Computed values

Ca2Ga3 (Fdd2)
functional: r2SCAN
field gradient Vzz (Ca): -0.57 ×10²¹ V/m²
field gradient's asymmetry (Ca): 0.78
quadrupole coupling size (Ca): 0.561 MHz
highest NQR line (Ca): 0.112 MHz

P5Zn6 (R-3c)
functional: r2SCAN
field gradient Vzz (Zn): -4.59 ×10²¹ V/m²
field gradient's asymmetry (Zn): 0.13
quadrupole coupling size (Zn): 13.6 MHz
highest NQR line (Zn): 4.05 MHz

Cu3Pd (I4/mmm)
functional: r2SCAN
field gradient Vzz (Pd): 0.54 ×10²¹ V/m²
field gradient's asymmetry (Pd): 0.00
quadrupole coupling size (Pd): 8.62 MHz
highest NQR line (Pd): 2.59 MHz

AgNb2F11 (Ibam)
functional: r2SCAN
field gradient Vzz (Ag): -2.26 ×10²¹ V/m²
field gradient's asymmetry (Ag): 0.45
field gradient Vzz (Nb): 17.3 ×10²¹ V/m²
field gradient's asymmetry (Nb): 0.73
quadrupole coupling size (Nb): 133 MHz
highest NQR line (Nb): 21.3 MHz